## Na2SnCl6 [R3]
r2SCAN meta-GGA results
electron effective mass in the lightest direction: 1.02 m₀
m*e along the heaviest axis: 1.58 m₀
electron effective mass for density of states calculations: 1.21 m₀
energy of the next band above the CBM at the same k-point, relative to the CBM: 3.44 eV
smallest splitting between the lowest and next conduction bands near the conduction band minimum: 3.39 eV
lowest hole effective mass in any crystal direction: 15.28 m₀

## Zn3Be2Te5 [#5]
a calculation of effective masses (r²SCAN on HSE06's structure, without spin-orbit coupling) results
electron effective mass in the lightest direction: 0.27 m₀
m*e along the heaviest axis: 1.23 m₀
electron effective mass for density of states calculations: 0.69 m₀
energy of the next band above the CBM at the same k-point, relative to the CBM: 0.41 eV
smallest splitting between the lowest and next conduction bands near the conduction band minimum: 0.13 eV
mean hole effective mass mh*: 0.53 m₀